Formula	Case	Theory	Number of antimony vacancies remaining	Number of tellurium vacancies remaining	Final count of defect atoms (interstitials + shifted atoms + antisites)	N$_{repl}$ (same-species replacements)	Distance between the initial and final positions of the primary knock-on atom (PKA) [Å]
antimony telluride (Sb$_{2}$Te$_{3}$)	knocked-on tellurium atom, Bi2Te3-type, 6 Sb nearest neighbours, 140 atoms, 0 K, lattice fixed at r2SCAN+rVV10, PKA launched about 3° off [0001], 48° away from a bonded neighbour, passing 2.4 Å from the Sb atom lying 2.1 Å ahead, one run with an 10.9 eV PKA	r2SCAN molecular dynamics	0.00	1	2	0.00	4.4